Simulation summary

With DFT-PBEsol, we obtain for AcInF$_6$ (#166) (external pressure of 8 GPa) a static dielectric constant of 16.
Calculations on MgAgAs-type TiPtGe (+2% [001] uniaxial strain) with DFT-PBEsol yield an atomic volume of 17 Å³ per atom.
Calculations on chalcopyrite MgGeAs$_2$ with DFT-r2SCAN yield a formation energy of -0.4 eV atom⁻¹.
Calculations on Rh3P3I5F (P31m) with rVV10 (remark: doubtful; without LO-TO splitting) yield a highest optical phonon frequency at Γ of 411 cm⁻¹.
Calculations on orthorhombic LaYO3 (Pnma) (+2.4% biaxial strain in the (001) plane, other dimensions held) with DFT-PBEsol (remark: without LO-TO splitting) yield a highest optical phonon frequency at Γ of 569 cm⁻¹.
With MACE-MPA-0 (machine-learned potential), we obtain for ordered W$_{0.625}$Mo$_{0.375}$ (#6) a lowest zone-center optical phonon frequency (negative if imaginary) of 72.90 cm⁻¹.
With DFT-r2SCAN, we obtain for ordered Zn$_{0.5}$Cd$_{0.5}$CN$_2$ (#166) (1/1 superlattice) an effective mass of electrons of 0.68 m₀.
With PET-MAD-S 1.6 (machine-learned potential), we obtain for KRbAuBr$_3$Cl (#6) a G$_{VRH}$ of 7.57 GPa, a Young's modulus (Voigt–Reuss–Hill average) of 18.97 GPa, a maximum zone-centre vibrational frequency of the computational cell of 230.1 cm⁻¹, a Rb$_2$AuBr$_3$Cl–K$_2$AuBr$_3$Cl mixing energy (Amm2 endmembers as reference) of 0.881 meV/atom, a polycrystalline Poisson's ratio ν (Hill average) of 0.254 and a longitudinal sound speed in the polycrystalline material of 2.364 km/s.
With DFT-PBEsol, we obtain for CaAl2La (Fm-3m) (remark: doubtful: two programs disagree under PBEsol) an electron-phonon coupling parameter of 0.733.
Calculations on CsLi2TeCl (I4mm) with DFT (LDA) yield a formation energy of -1.5 eV atom⁻¹.
With HSEsol, we obtain for MgSeO$_4$ (#82) a calculated minimum vertical band gap of 6.338 eV.
Calculations on ordered Sr$_{0.5}$Ca$_{0.5}$PbTe$_{0.5}$SeS$_{0.5}$ (#6) with DFT-PBEsol yield a longitudinal sound speed in the polycrystalline material of 3.687 km/s, a transverse elastic wave velocity in the polycrystal of 2.080 km/s and a θ$_D$^el of 224.8 K.